An ordered alloy formed by replacing 1 out of every 16 W atoms with Cr in tungsten (W) (space group Im-3m) (charge-neutral W15Cr cell with Pm-3m symmetry) was studied in PBEsol, where its average lattice parameter a referred to the host unit cell equals 3.137 Å.
Within PBEsol, an ordered alloy formed by replacing 1 out of every 16 Ru atoms with Ti in ruthenium (Ru) (space group P6_3/mmc) (modeled as electrically neutral Ru15Ti in a P-6m2 cell) is found to have an average lattice parameter a referred to the host unit cell of 2.694 Å and a c_avg (host-cell basis) of 4.270 Å.
Within PBEsol, an ordered alloy formed by replacing 1 out of every 16 Mo atoms with Pt in molybdenum (Mo) (space group Im-3m) (charge-neutral Mo15Pt cell with Pm-3m symmetry) is found to have an average lattice parameter a referred to the host unit cell of 3.131 Å.
Within r2SCAN, an ordered alloy formed by replacing 1 out of every 2 Al atoms with B in aluminum nitride (AlN) (space group P6_3mc) (wurtzite-derived AlBN2 supercell, neutral, Cm, layered ordering with B filling whole (0001) planes) (remark: B has broken a bond, so the cell is no longer wurtzite) is found to have an average lattice parameter a referred to the host unit cell of 2.709 Å, a mean b lattice parameter, host cell of 3.135 Å, a c_avg (host-cell basis) of 4.813 Å, a mean angle between the b and c axes of the host cell of 102.21 ° and a mean lattice angle γ of the host cell of 115.61 °.
Within r2SCAN, an ordered alloy formed by replacing 1 out of every 8 In atoms with Y in indium phosphide (InP) (space group F-43m) (modeled as electrically neutral In7YP8 in a F-43m cell) is found to have an average lattice parameter a referred to the host unit cell of 5.962 Å.